Simulation summary

transition-state theory on HSE06-D3(BJ)//r2SCAN+rVV10 predicts that the reaction Ru(PhEt)(Et-chd) → Ru(PhEt)* + Et-chd (Ru(PhEt)(Et-chd) = (1-ethyl-1,4-cyclohexadiene)(ethylbenzene)ruthenium) at a full inhibitor layer of butylphosphonic acid (bound by BuPO3H2 + OH* → PC4H10O3* + H2O; 3.4 per nm²) on amorphous SiO2 with 4.1 OH per nm² (1.45 nm² cell, gas at 10 Pa) (remark: not checked against measurements; a spectator ligand has slipped on or left its metal; from a constrained structure, not a true saddle; one patch of a glass that a learned potential made; the constraint may raise the top; the slab has a lower form; the true top may be higher; with estimated vibrations) has a log10(r$_{net}$ / s⁻¹) per site at 150 °C, competing reactions neglected of -44.1, a log10(r$_{net}$ / s⁻¹) per site at 250 °C, competing reactions neglected of -36.1 and a log10(r$_{net}$ / s⁻¹) per site at 350 °C, competing reactions neglected of -30.7.